DFT results

monoclinic hafnium(IV) oxide, Li substitutional on Hf, spin magnetic moments of 0 and 1 μB in charge states -1 and -2, respectively, metastable in charge state -2 by DD-r2SCAN (remark: one charge is never the lowest (negative U); the carrier changes its orbital on the way; one vibration describes it poorly; the host also self-traps holes; from an extrapolated curve; such barriers missed their lab check, and real ones can be far lower) -> hole capture barrier from Marcus theory (initial charge state -2) 0.13 eV